First-principles data

r2SCAN+U run on ULi2KBr6 in C2/c finished: ΔHf = -1.8 eV atom⁻¹